Q: What does GGA-PBE give for a 2D form of SnHfSe₂Te₂ (+2% uniaxial strain in its plane, at right angles to a shortest lattice vector)?
A: The N(E) within ~0.2 eV of EF is 0.254 states/eV per atom, the E(ε) − E(0) is 2.487 meV per atom and the uniaxial stress as force per unit width (positive for tension) is 0.794 N/m.